When Mg(OH)2·H2O (P1) is calculated with vdW-DF-cx, the density is 2.01 g/cm³. We ran r2SCAN0 on RbBe₂AlF₈ (P3̄) and found that its magnetic moment is 0.00 μB per atom. When AlRhSe₃ (Pna2₁) is calculated with DFT-r2SCAN, the formation energy is -0.69 eV per atom. We ran DFT-r2SCAN on CaNiIn₄ (Cmcm) and found that its bulk modulus is 62 GPa. When CdMnIn₄S₈ (R3m) (double counting: following, kelvin: 600) is calculated with PBEsol+DMFT at 600 K, paramagnetic, the gap of the paramagnet by DMFT is 0.5 eV, the paramagnet's largest lasting local moment along one axis by DMFT is 4.7 μB and the largest instantaneous local moment along one axis by DMFT is 4.77 μB. We ran LAK on RbBeP (P63/mmc) and found that its density is 3.08 g/cm³ and its energy above competing phases is 93 meV/atom. When tetragonal spinel LiMn₂O₄ is calculated with DFT-r2SCAN, the density is 4.35 g/cm³, the energy above competing phases is 18 meV/atom, the cohesive energy is 4.91 eV/atom and the states at Fermi level is 0.43 per eV per atom. As measured, LiMn2O4 (spinel, Fd-3m) has a density of 4.1 g/cm³. When Cu₂WS₄ (I4̄2m) is calculated with DFT-HSE06, the magnetic moment is 0.00 μB per atom. When LuGaWO₆ (P312) is calculated with r2SCAN+rVV10, the formation energy is -2.73 eV per atom. We ran r2SCAN+U on CdNi₂O₃ (P2₁/m) and found that its formation energy is -1.20 eV per atom. When PaOs₄B₄ (P4₂/n) is calculated with DFT-r2SCAN, the volume is 12.5 Å³ per atom. We ran DFT-r2SCAN on ScRh₆GeP₃ (P6̄) and found that its shear modulus is 37.4 GPa and its Young's modulus is 105 GPa. When Be₂P₂O₇ (C2) is calculated with r2SCAN+rVV10, the Debye mean of the sound speeds is 4.90 km/s, the highest sound speed in any direction is 9.35 km/s, the lowest sound speed in any direction is 3.63 km/s, the acoustic impedance of a polycrystal is 17.9 MRayl and the least lattice thermal conductivity at 300 K by Cahill's model is 1.37 W/(m K). We ran DFT-HSE06 on Ca2MgP2 (Cmc21) and found that its theoretical band gap is 2.14 eV. We ran r2SCAN+rVV10 on Tl₃Hg₂Sc₂F₁₁ (Cmmm) (without spin polarization) and found that its density is 6.56 g/cm³ and its cohesive energy is 4.30 eV/atom. We ran DFT-PBE on MnCr3N4 (P-6m2) and found that its bulk modulus is 308 GPa.